At the AM05 level, cubic Pt$_{7}$Sc (No. 225) shows a DOS near E$_{F}$ (about ±0.4 eV) of 0.965 states/eV per atom.
According to DFT (PBEsol), the (11-20) surface of TiPdGe (P-6m2) (4.3 Å film) has a DOS near E$_{F}$ (about ±0.2 eV) of 1.037 states/eV per atom.
According to MACE-MPA-0 (machine-learned potential), a tin substitutional on cobalt in tetragonal PdCo$_{8}$S$_{8}$ (No. 139) (1 out of 16) has a substitutional energy of 2.23 eV.
At the DFT (r2SCAN) level, AgAl2CuTe4 (I-4, no. 82) shows an a-axis length of 6.191 Å and a length of lattice vector c of 12.11 Å.
According to DFT (PBEsol), Co4Ni3 (P63/m) has a DOS near E$_{F}$ (about ±0.4 eV) of 1.034 states/eV per atom, a spin polarisation near the Fermi level of -63.00 %, a Voigt–Reuss–Hill shear modulus of 111.3 GPa, an E$_{VRH}$ of 288.8 GPa, a single-crystal elastic constant C11 of 399.3 GPa and a single-crystal elastic constant C12 of 172.4 GPa.
At the rVV10 level, a platinum substitutional on hafnium in 1T-HfTe$_{2}$ (1 out of 9) shows a substitutional energy of 2.06 eV.
According to DFT (PBEsol), a neutral Ga vacancy (next to 2 N) in Ga4NP2Sb (Pmm2) (32-atom cell) has a DOS near E$_{F}$ (about ±0.4 eV) of 0.142 states/eV per atom.
According to DFT (PBEsol), a (010)-oriented monoclinic CdCu$_{2}$GeSSe$_{3}$ surface (No. 8) (4.0 Å slab) has a calculated VBM–CBM gap of 1.52 eV.